GdSnC [P4/nmm] (on the lattice of GdSnO) was studied in r2SCAN, where its wavenumber of the lowest-lying optical phonon at the Brillouin zone centre (negative if imaginary) equals 52.82 cm⁻¹.
La2SnTe [R-3m] was studied in HSE06, where its V/N equals 35.1 Å³/atom.
Within PBEsol+D3(BJ), Be4CdZn3Te8 [P3m1] (remark: doubtful) is found to have an average electron effective mass of 0.14 m_0.
Within PBEsol, LiScS2 [P-3m1] is found to have a calculated energy gap of 1.19 eV.
KCd4Sb3 [P4/mmm] was studied in MS0, where its formation enthalpy equals -0.18 eV per atom.
Within PBEsol, ZnWO4 [P2/c] (-2.4% uniaxial strain along [001]) is found to have a wavenumber of the lowest-lying optical phonon at the Brillouin zone centre (negative if imaginary) of 86.68 cm⁻¹, a mean clamped-ion dielectric constant of 5.384 and an isotropically averaged refractive index n(λ → ∞) of 2.320. In the lab, unstrained ZnWO4 (P2/c) shows a refractive index of 2.2.
Mg3NCl2I [Pm] was studied in PBEsol, where its V/N equals 23.3 Å³/atom.
CdSnPAs [R3m] was studied in r2SCAN, where its calculated energy gap equals 0.00 eV.